{"formula": "magnesium zinc selenide (MgZnSe₂)", "sg": "P-4m2, tetragonal", "case": "Gd on the Zn site (GdZn), ordered alloy", "xc": "DD-RSH-CAM", "distance from the Gd atom to its nearest neighbour, Se (charge -1) [Å]": 2.74, "displacement of the Gd atom from the lattice site (charge -1) [Å]": 0.27}